Computed values

Formula, Space group, System, Theory, Remark, Result
Rb3Ag3As2, R-3m, -, DFT-PBEsol, doubtful, hole effective mass (harmonic mean over directions) 0.737 m0
Sc₄AlInN₆ (scandium aluminum indium nitride), "Cmmm, #65", -, DFT-PBEsol, doubtful: two programs disagree under PBEsol, hole effective mass (harmonic mean over directions) 0.491 m0
Ge₂ZrF₈, "C2/m, #12", "2D form, 1 layer thick", vdW-DF2, doubtful, hole effective mass (harmonic mean over directions) 1.775 m0
Cs₂K₄IBr₅, "Cmmm, #65", -, DFT-PBEsol, doubtful, hole effective mass (harmonic mean over directions) 0.939 m0
AlInSi₂S₆, "P312, #149", -, rev-vdW-DF2, -, hole effective mass (harmonic mean over directions) 1.613 m0; GH 20.76 GPa; Young's modulus E in the Hill approximation 52.67 GPa; highest phonon frequency at q = 0 for the cell used in the calculation 583.5 cm⁻¹; enthalpy of mixing ΔH_mix from the P3̄1m end members InSiS₃ and AlSiS₃ 8.281 meV/atom; VRH Poisson's ratio 0.269
Se3S5, P1, -, TASK, doubtful, hole effective mass (harmonic mean over directions) 1.127 m0
Mg₂ZnCdTe₄ (magnesium zinc cadmium telluride), "I4̄, #82", -, DFT-r2SCAN, -, hole effective mass (harmonic mean over directions) 0.345 m0; enthalpy of mixing ΔH_mix from the I4̄2d end members MgZnTe₂ and MgCdTe₂ 2.280 meV/atom
Ga2Al2NP3, P3m1, -, DFT-r2SCAN, -, hole effective mass (harmonic mean over directions) 0.344 m0
Ag2BiSbF8, I4/mmm, -, rMS-RPBEl, doubtful, hole effective mass (harmonic mean over directions) 7.060 m0
Bi₅AsSb₂Se₄Te₈, "Pm, #6", -, r2SCAN+D3(BJ), -, hole effective mass (harmonic mean over directions) 0.274 m0
Ca₂GeP₂, "Cmc2₁, #36", -, r2SCAN+D3(BJ), -, hole effective mass (harmonic mean over directions) 0.256 m0
K₄CuAgSbBi, "Cm, #8", -, DFT-PBEsol, -, hole effective mass (harmonic mean over directions) 1.317 m0; GH 8.88 GPa; Young's modulus E in the Hill approximation 22.97 GPa; highest phonon frequency at q = 0 for the cell used in the calculation 224.4 cm⁻¹; enthalpy of mixing ΔH_mix from the Amm2 end members K₄Cu₂SbBi and K₄Ag₂SbBi 1.736 meV/atom; VRH Poisson's ratio 0.293
Ca₂AlGaAs₂O₂, "Cm, #8", -, DFT-HSE06, -, hole effective mass (harmonic mean over directions) 0.274 m0; enthalpy of mixing ΔH_mix from the P63mc end members CaAlAsO and CaGaAsO 0.892 meV/atom
Rb₂CdF₄ (rubidium cadmium fluoride), "I4/mmm, #139", -, DFT-PBEsol, -, hole effective mass (harmonic mean over directions) 0.989 m0; GH 16.56 GPa; Young's modulus E in the Hill approximation 43.79 GPa; elastic tensor component C11 78.31 GPa; elastic tensor component C12 17.66 GPa
Zr₃GeO₈, "P4̄3m, #215", -, SCAN, doubtful, hole effective mass (harmonic mean over directions) 2.864 m0
In₆TaVO₈ (indium tantalum vanadium oxide), "Pmm2, #25", -, MS1, -, hole effective mass (harmonic mean over directions) 0.492 m0
CsI₂F, "P4/mmm, #123", -, DFT (LDA), -, hole effective mass (harmonic mean over directions) 1.163 m0
BeZnTe₂ (beryllium zinc telluride), "I4̄2d, #122", -, WC, -, hole effective mass (harmonic mean over directions) 0.249 m0
SrPb₂O₂Cl₂, "C2/m, #12", "2D form, 1 layer thick", r2SCAN+rVV10, doubtful, hole effective mass (harmonic mean over directions) 5.804 m0
CsHSe, "R3m, #160", -, HLE17, -, hole effective mass (harmonic mean over directions) 1.343 m0
BaAlInPo₄, "I222, #23", -, BEEF-vdW, -, hole effective mass (harmonic mean over directions) 0.223 m0
BiSb3S8, Cm, -, rev-vdW-DF2, doubtful, hole effective mass (harmonic mean over directions) 0.360 m0
copper sulfate, "P2₁/m, #11", "2D form, 2 monolayers", r2SCAN+D4, not the ground state; doubtful, hole effective mass (harmonic mean over directions) 3.370 m0
Mg₃HfMn₂N₆ (magnesium hafnium manganese nitride), "C2/m, #12", -, DFT-HSE06, not the ground state, hole effective mass (harmonic mean over directions) 0.643 m0; maximum local spin moment 3.151 μB